crystal	case	functional	remark	result
second saddle point along the reaction path for Si–O bond rupture by HF in water-solvated SiF3-OSi(OSiH3)3 (cluster model for SiO2)	3 further explicit waters, etchant at 1 mol/L, associative path; at this point: Si-O forms	ωB97M-V/SMD//B3LYP-D4	-	Si–O(leaving group) Wiberg bond index 0.61; intrinsic atomic orbital (IAO) charge on the Si center 2.03 e; net atomic charge of the leaving O from IAO population analysis -1.00 e; Wiberg bond index (WBI) for the incipient Si–O bond 0.07
interstitial H in amorphous In-Ga-O with an In/Ga atomic ratio of 3/1	sample #2 (180 atoms), Fermi level at the CBM, relative to ½H2	HSE06	a learned potential made the glass; the activation energy is too high, to judge by measurements	ΔE_f(min) + ΔE_m(long-range) for charge state +1 -0.14 eV
dissociation of adsorbed CH2CHCH2 into adsorbed CH2CCH2 and H on Mo(321)	-	optB88-vdW//rev-vdW-DF2	the same calculation in rev-vdW-DF2 missed its lab check	intrinsic activation energy of the surface step, from the adsorbed reactant 1.03 eV
a-SiO2 with 4.1 surface OH sites per nm²	etch step (*O)3Si(OH) + H3PO4(g) → (*O)2Si(OH)(OPO(OH)2) + *OH (H3PO4 breaking the Si-O back bond), initial coordination shell of the reacting Si: 4 O at 1.59, 1.62, 1.64 and 1.65 Å, scissile bond 1.65 Å, supercell area 1.45 nm²	rev-vdW-DF2//r²SCAN+rVV10	not checked against measurements; one patch of a glass that a learned potential made; one site of one small amorphous model; the surface is metastable, as it has a lower form	binding energy of the reactant to the surface (negative if bound) -1.38 eV; reaction energy ΔE_r (product relative to isolated reactants) -1.29 eV; relative energy of the product at the best site found (separated reactants as zero) -1.61 eV